Calculated properties

Calculations on the C_P defect (site 2 of 3) in In6P5As [P-4m2] (1 in 10) with DFT (LDA) (remark: doubtful: it includes the strain energy of another functional's geometry) yield a substitution energy E_sub of 3.49 eV. With HSE06+D3(BJ), we obtain for a sheet of Ta2CrS5Se [Cm] (1 layer) (remark: doubtful: it includes the strain energy of another functional's geometry) a formation enthalpy of -0.93 eV/atom. Calculations on the NbTi2C2N(100) surface [I4mm] (9.2 Å film) with DFT-r2SCAN yield a surface energy per unit area of 3.28 J m⁻². Calculations on the Cu_Mn defect in MnSc2S4 [C2/m] (1 in 4) with DFT-HSE06 yield a substitution energy E_sub of 2.63 eV. With DFT-r2SCAN, we obtain for the Bi_Hg defect in HgCuAgSiSe4 [I-4] (1 in 4) (remark: doubtful: the moment doesn't fit the electron count, so bands are partly filled on this k-mesh) a calculated HOMO-LUMO energy gap ΔE_HL of 0.000 eV. With DFT-PBEsol, we obtain for the Ir_Pd defect in PdCsF6 [R-3m] (1 in 8) a substitution energy E_sub of -3.47 eV. With DFT-PBEsol, we obtain for BaCoTaO5 [C2/c] a lowest optical phonon frequency at Γ (imaginary shown as negative) of 44.49 cm^-1. Calculations on NiMnSe4 [C2/m] with GAM (remark: doubtful: it includes the strain energy of another functional's geometry) yield a formation enthalpy of 0.03 eV/atom. With AM05, we obtain for Ta2Mo3 [I4/mmm] a DOS near E_F (about ±0.4 eV) of 0.559 states/eV per atom. Calculations on the (11-20) surface of CoAu3Al6 [P3m1] (6.3 Å film) with DFT-PBEsol yield an electron work function of 4.68 eV. Calculations on BaCaO20 [I4/mmm] with rev-vdW-DF2 (remark: doubtful: the cell and its end members may not have kept one structure) yield an alloy formation enthalpy from the P4/mmm parent compounds BaO10 and CaO10 of -6.619 meV per atom. Calculations on the TiSiO4(001) surface [P-421m] (17.1 Å film) with revTPSS yield a conduction band minimum below the vacuum level of 3.20 eV.